We ran DFT-PBE on tetragonal SrPbSn2O6 in P4/mmm, #123 and found that its ρ_calc is 7.463 g/cm3, its mean nearest-neighbour distance is 2.227 Å, its unit-cell parameter a is 4.119 Å, its c-axis lattice parameter is 8.239 Å and its average distance from the Sn site to its 6 nearest neighbors is 2.060 Å.

We ran DFT-r2SCAN on cubic CsKO in F-43m, #216 (ε_biax = +1.6% in the (111) plane) and found that its calculated electronic band gap is 2.36 eV.